Calculated properties

compound & space group & method & static k value & experiment \\
\hline
rhombohedral Sr$_2$SbBr & R$\bar{3}$m, no. 166 & r2SCAN+rVV10 & 12.4 & - \\
rhombohedral Ba$_2$SbI & R$\bar{3}$m, no. 166 & r2SCAN+rVV10 & 11.7 & - \\
cubic Zn$_3$BeSe$_4$ & P$\bar{4}$3m, no. 215 & r2SCAN+rVV10 & 8.9 & - \\
cubic cesium hexafluorogermanate & Fm$\bar{3}$m, no. 225 & r2SCAN meta-GGA & 5.0 & - \\
cubic cesium hexafluorosilicate & Fm$\bar{3}$m, no. 225 & r2SCAN meta-GGA & 4.9 & - \\
rhombohedral Ba$_2$SbCl & R$\bar{3}$m, no. 166 & r2SCAN+rVV10 & 15.0 & - \\
trigonal rubidium hexafluorogermanate & - & r2SCAN+rVV10 & 5.3 & - \\
cubic Ba$_2$ScSbO$_6$ & Fm$\bar{3}$m, no. 225 & r2SCAN meta-GGA & 20.2 & Ba2ScSbO6 (tetragonal): static permittivity = 24.3 (at 1 MHz) \\
trigonal potassium hexafluorotitanate & P$\bar{3}$m1, no. 164 & r2SCAN+rVV10 & 7.1 & - \\